DFT results

CsLiGeF6 (space group P312) by GGA-PBEsol => shear modulus (Hill average) 12.00 GPa, Young's modulus (Hill average) 31.27 GPa, elastic constant C11 42.99 GPa, elastic constant C12 18.06 GPa, elastic constant C13 16.53 GPa
Ti<sub>2</sub>V<sub>2</sub>C<sub>3</sub> (space group I4/mmm) by MS-B86bl (remark: doubtful: it includes the strain energy of another functional's geometry) => energy of formation -0.63 eV/atom
CuAl (space group P2/m) by GGA-PBEsol => density 5.772 g/cm³, mean distance to the nearest neighbour 2.574 Å, mean distance from Cu to its 8 nearest neighbours 2.575 Å; vs lab value: CuAl (body-centered orthorhombic): density 5.13 g/cm³
Na<sub>2</sub>PdF<sub>6</sub> (space group P-3m1) by r²SCAN => static permittivity 29.0
InGa<sub>5</sub>BAs<sub>7</sub> (space group R3m) by PET-OMAD-S+D3(BJ) (machine-learned potential) => bulk modulus 73 GPa
LaYS<sub>2</sub> (space group R-3m) by r²SCAN+rVV10 => density of states within about 0.2 eV of the Fermi level 0.487 states/eV per atom, mean Fermi velocity 6.543 10⁵ m/s, Drude plasma energy (mean over directions) 5.673 eV, Drude plasma energy (in the basal plane) 5.614 eV, Drude plasma energy (along c) 5.788 eV, resistivity times mean free path, ρλ (mean over directions) 12.37 10⁻¹⁶ Ω m²
NaScPb<sub>2</sub>O<sub>6</sub> (space group R3), (10-10)-plane biaxial strain: +0.5% by GGA-PBEsol (remark: without LO-TO splitting) => top optical phonon 561 cm-1
Cs<sub>2</sub>MgH<sub>4</sub> (space group I4/mmm), (100)-plane biaxial strain: -1.2% by GGA-PBEsol (remark: without LO-TO splitting) => top optical phonon 1052 cm-1
FeB-type lanthanum monosilicide by GGA-PBEsol => bulk modulus 74 GPa
ordered Mg<sub>0.5</sub>Zn<sub>0.5</sub>Te (space group P-4m2), (001)-plane biaxial strain: -1.5% by DFT-LDA => computed smallest direct gap 1.660 eV
ordered Zr<sub>0.5</sub>Ti<sub>0.5</sub>S<sub>3</sub> (space group Pm) by r²SCAN+D3(BJ) => lattice constant a 5.065 Å, lattice constant b 3.520 Å, lattice constant c 8.892 Å, density 3.500 g/cm³, mean distance to the nearest neighbour 2.290 Å, β of the conventional cell 97.24 °
CdSiPBi (space group I2<sub>1</sub>2<sub>1</sub>2<sub>1</sub>), -1.2% [010] uniaxial strain by HSE => volume 26.5 Å³/atom
HfSi<sub>4</sub>C<sub>5</sub> (space group P3m1) by GGA-PBEsol (remark: without LO-TO splitting) => top optical phonon 887 cm-1
KRb2TeF (space group P4/mmm) by SevenNet-l3i5 (machine-learned potential) => shear modulus (Hill average) 8.88 GPa, Young's modulus (Hill average) 23.14 GPa, elastic constant C11 34.03 GPa, elastic constant C12 10.81 GPa, elastic constant C13 14.13 GPa, elastic constant C33 30.38 GPa
LuIn<sub>3</sub>GaN<sub>5</sub> (space group R3m) by SOGGA => computed band gap 0.27 eV
RhCoP (space group F-43m) by HSE12s => density of states within about 0.2 eV of the Fermi level 0.275 states/eV per atom, mean Fermi velocity 9.543 10⁵ m/s
ordered Ge<sub>0.5</sub>Si<sub>2.5</sub>C (space group Pmm2) by HSE (remark: without LO-TO splitting) => top optical phonon 697 cm-1
Pb<sub>3</sub>GeTe<sub>8</sub> (space group P422) by optB86b-vdW (remark: doubtful: it includes the strain energy of another functional's geometry) => energy of mixing from PbTe2 and GeTe2 in the I4/mcm structure 6.468 meV/atom
Co<sub>3</sub>Si (space group Pm-3m), +1.5% (111) biaxial strain, out-of-plane dimension fixed by r²SCAN => mean distance to the nearest neighbour 2.499 Å, shortest distance from Co to its first shell of neighbours 2.499 Å, longest distance from Co to its first shell of neighbours 2.524 Å
LaSc3GaN5 (space group R3m) by GGA-PBEsol => volume 12.0 Å³/atom
TaRh (space group P2<sub>1</sub>/m) by DFT-LDA (remark: doubtful: it includes the strain energy of another functional's geometry) => energy of formation -0.47 eV/atom
Rb<sub>2</sub>PdSeS (space group C2/m) by r²SCAN+D3(BJ) => mean electronic relative permittivity 5.411, long-wavelength refractive index (mean over directions) 2.326
SrMgC<sub>2</sub>O<sub>6</sub> (space group R-3), (0001)-plane biaxial strain: +1% by GGA-PBEsol => volume 11.5 Å³/atom
ordered LaCuGe<sub>0.5</sub>Si<sub>0.5</sub> (space group P4mm), constrained to the La<sub>2</sub>Ru<sub>2</sub>GeSi lattice by optB88-vdW => density of states within about 0.2 eV of the Fermi level 0.562 states/eV per atom